Calculated properties

clean TiN(100), C atom (in C4H10N; bonded to N and 3 C) of the adsorbed product of the step SiH2(NHtBu)2 → SiH2(NHtBu)* + NHtBu*, coverage = 0.86/nm2 by RPBE ΔSCF on r2SCAN+rVV10 geometries (remark: not checked against measurements; the program warned about the relaxation's electronic state; the product may have lower forms; the hole is probably overscreened in this small cell) -> core-level C 1s binding-energy shift (relative to C bonded to N and 3 C in gaseous SiH2(NHtBu)2, after adding the adsorbate-free surface's work function) -1.78 eV
isolated Mg adatom at a close-packed step edge of Nb(110) by DFT-PBEsol -> d(Nb)_min at the bottom of the step 2.84 Å, adatom Bader charge at the step's foot 0.99 e, absolute Hirshfeld spin moment at the foot of the step 0.00 Bohr magnetons